First-principles data

H-terminated Si(100)-(2×1) with one H per dimer atom, reaction Si-H* + V(NMe2)4 → Si-V(NMe2)3* + HNMe2 (ligand exchange on a hydrogen-ended surface), cell cross-section 1.18 nm² parallel to the surface
functional: HSE06-D3(BJ)//r2SCAN+rVV10 with a ωB97M-V cluster correction
remark: not checked against measurements
adsorption energy before reaction (negative if bound): -0.77 eV
reaction energy (from the separated reactants to the separated products): -0.30 eV
reaction energy (from the separated reactants to the adsorbed products, before desorption): -0.21 eV
desorption energy of the gaseous product: -0.09 eV

a-SiO2 with F at an areal density of 4.1 × 10¹⁴ cm⁻², etch step (*O)2SiF2 + CHF3(g) → (*O)SiF3 + *OCHF2 (CHF3 breaking the Si-O back bond; once the site has reacted with 1 HF), Si site, starting coordination 2 F (1.56, 1.57 Å) + 2 O (1.60, 1.60 Å), rupture of the 1.60 Å bond, lateral cell area 1.45 nm²
functional: r2SCAN+rVV10
remark: not checked against measurements; one patch of a glass that a learned potential made; one site of one small amorphous model; the surface is metastable, as it has a lower form
adsorption energy before reaction (negative if bound): -0.41 eV
reaction energy (from the separated reactants to the product): -0.43 eV
reaction energy (from the separated reactants to the product, at the best site found): -0.54 eV

Cl/Ge(001)-(2×1), Cl-covered everywhere but the reaction site, reaction SnCl4(g) → SnCl3* + Cl* (dissociative adsorption) at the two atoms of one dimer (bare Ge and bare Ge), cell cross-section 2.56 nm² parallel to the surface
functional: r2SCAN+rVV10
remark: not checked against measurements
adsorption energy before reaction (negative if bound): -0.71 eV
reaction energy (from the separated reactants to the product): -1.87 eV

hydroxyl-covered α-Al2O3(0001) surface bearing 15.3 bridging OH groups nm⁻², reaction O-AlEt2* + OH → O-AlEt(OH)* + Et (ligand's substitution by a radical; following O-H* + AlEt3 → O-AlEt2* + C2H6; the grafted Al is bonded to one O and one OH of the surface), cell cross-section 1.37 nm² parallel to the surface
functional: r2SCAN+rVV10
remark: not checked against measurements; an electron probably moves on adsorption; the surface has already gained unpaired spins
adsorption energy before reaction (negative if bound): -2.27 eV

β-Si3N4(0001) with 6.0 F and 6.0 NH per nm², ligand transfer F* + AlCl3 → Cl* + AlFCl2, which hands Cl to a top Si atom (originally bonded to 3 N and 1 F), 1.50 nm² cell
functional: r2SCAN+rVV10
remark: not checked against measurements
adsorption energy before reaction (negative if bound): -1.05 eV
reaction energy (from the separated reactants to the separated products): 0.42 eV
reaction energy (from the separated reactants to the adsorbed products, before desorption): -0.72 eV
desorption energy of the gaseous product: 1.14 eV

GaN(0001) with 3 Cl per 4 outermost Ga atoms, ligand transfer Cl* + Al(CH3)3 → CH3* + AlCl(CH3)2, which hands CH3 to a top Ga atom (originally bonded to 3 N and 2 Cl), simulation cell with a 1.05 nm² cross-section parallel to the surface
functional: RPBE//r2SCAN+rVV10
remark: not checked against measurements; the polar slab has an unscreened field
adsorption energy before reaction (negative if bound): 0.90 eV
reaction energy (from the separated reactants to the adsorbed products, before desorption): 0.49 eV

clean (001) facet of m-HfO2, etch step PF3(g) → F (on 2 Hf) + PF2 (on 1 Hf and 1 O), with the surface's Hf-O parted (PF3 breaking its P-F bond), simulation cell with a 1.06 nm² cross-section parallel to the surface
functional: r2SCAN+rVV10
remark: not checked against measurements; the surface is metastable, as it has a lower form
adsorption energy before reaction (negative if bound): -0.87 eV
reaction energy (from the separated reactants to the product): -3.26 eV